Task: estimate the r2SCAN + spin-orbit coupling result for tetragonal Sc2FePt9 (P4/mmm).
Answer: magnetocrystalline anisotropy coefficient -1.32 MJ/m³, MCA energy -1.5 meV per magnetic atom and spin magnetization 0.33 T

Task: estimate the r2SCAN+rVV10 result for La6Ge3TeSe2 (C2/m).
Answer: V/N 30.7 Å^3/atom

Q: What does r2SCAN+rVV10 give for tetragonal Cs2TcICl5 (I4mm)?
A: The me* (∥ ab) is 7.1 m₀.

Task: estimate the r2SCAN+rVV10 result for monoclinic Sr2VS4 (P21/m).
Answer: splitting between the top valence band and the next same-spin band 0.00 eV

Q: What does r2SCAN give for monoclinic Mg8PdAu2 (C2/m)?
A: The V/N is 19.3 Å^3/atom.

Q: What does r2SCAN give for tetragonal HfAgZn (P4/nmm)?
A: The CIELAB lightness is 81, the a* is -2, the CIE b* is -4 and the chroma (C*ab) is 4.

Task: estimate the r2SCAN+rVV10 result for rhombohedral NaTl2YCl6 (R-3).
Answer: shortest Y–Cl bond length 2.62 Å, shortest Na–Cl bond length 2.71 Å and shortest Tl–Cl bond length 3.17 Å

Q: What does r2SCAN+rVV10 give for monoclinic C12H8FeMoN2O4 (P21/m)?
A: The electron effective mass me* along the b direction is 7.6 m₀, the effective electron mass in the c direction is 9.6 m₀ and the electron effective mass m* parallel to the reciprocal axis a* is 22 m₀.

Q: What does r2SCAN give for tetragonal TaNi6Al (P4/mmm)?
A: The unscreened Drude plasma energy is 2.29 eV, the minimum unscreened ħω_p over polarizations is 2.07 eV, the first (lowest) plasmon energy is 18.85 eV, the −ε′/ε″ (633 nm) is 0.28, the αs (opaque sample) is 37 % and the luminous transmittance of a 10 nm thick film is 16 %.

Q: What does r2SCAN+U give for Sr2EuCu2RuO8 (P4/mmm)?
A: The formation energy relative to the convex hull is 12 meV/atom and the density is 6.61 g/cm3.

Q: What does r2SCAN give for rhombohedral In4GaSn2 (R-3m)?
A: The electron occupation of the 5s subshell per indium atom is 1.2, the DOS-weighted average of E − EF over occupied In 5s states is -4.96 eV, the electron occupation of the 5p subshell per indium atom is 1.7, the DOS-weighted average of E − EF over occupied In 5p states is -3.62 eV, the electron occupation of the 4s subshell per gallium atom is 1.3 and the DOS-weighted average of E − EF over occupied Ga 4s states is -5.64 eV.

Task: estimate the HSE06 result for Cs3NdAs2O6 (P-3m1) (remark: 4f levels left out).
Answer: theoretical smallest direct gap 4.39 eV

Task: estimate the r2SCAN result for orthorhombic LaRh2Cu2B (Cmm2).
Answer: ΔHf -0.50 eV/atom

Q: What does r2SCAN+rVV10 shifted to the HSE06 gap give for monoclinic Na3Tm2SbTe6 (C2/m)?
A: The long-wavelength refractive index is 2.95, the high-frequency dielectric constant is 8.70, the n(589 nm) is 3.54, the birefringence in the long-wavelength limit is 0.267, the birefringence value (Δn) at λ = 589 nm is 0.559 and the photon energy hν at the 1 per micron onset of direct absorption is 2.43 eV.

Q: What does r2SCAN+rVV10 shifted to the HSE06 gap give for tetragonal Rb2TaBr5Cl (I4mm)?
A: The theoretical optical absorption onset relative to Eg is 0.28 eV, the photon energy hν at the 10 per micron onset of direct absorption is 2.67 eV, the α_direct at λ = 589 nm is 0.27 per μm and the ideal solar cell efficiency for a 0.5 μm thick absorber with direct absorption only is 6.5 %.

Task: estimate the r2SCAN result for rhombohedral Sr2CaPd8Pt (R-3m).
Answer: magnitude of e²qQ/h at the Ca site 2.97 MHz and highest NQR transition frequency for Ca 0.635 MHz

Task: estimate the r2SCAN result for BaPd2In4 (Pnma).
Answer: ⟨V_Bader⟩(Ba) 28.7 Å^3, ⟨V_Bader⟩(Pd) 24.1 Å^3 and ⟨V_Bader⟩(In) 23.7 Å^3

Q: What does r2SCAN give for triclinic Ac3PdO6 (P-1)?
A: The shortest Pd–O bond length is 1.96 Å and the shortest Ac–O bond length is 2.40 Å.

Task: estimate the r2SCAN shifted to the HSE06 gap result for Fr3Hg2F9 (P-3m1).
Answer: theoretical optical absorption onset relative to Eg 0.00 eV, photon energy hν at the 10 per micron onset of direct absorption 0.70 eV, α_direct at λ = 589 nm 17 per μm and ideal solar cell efficiency for a 0.5 μm thick absorber with direct absorption only 12.5 %

Q: What does r2SCAN+rVV10 give for monoclinic C7H4Ag2O6S (C2/c)?
A: The splitting of the top two valence bands is 0.08 eV.

Task: estimate the HSE06 result for monoclinic Li3BaP2 (C2/m).
Answer: theoretical smallest direct gap 1.19 eV and theoretical energy gap including spin-orbit interaction 1.03 eV

Task: estimate the HSE06 result for rhombohedral RbNpTeSe (R3m).
Answer: theoretical bandgap 1.82 eV

Q: What does r2SCAN give for tetragonal SrNiGe2Si (I4mm)?
A: The V/N is 18.3 Å^3/atom.

Task: estimate the r2SCAN+rVV10 result for Au2S (P4/nmm).
Answer: Au 5d contribution to N(EF) in states per eV per Au atom 0.004 and S 3p contribution to N(EF) in states per eV per S atom 0.005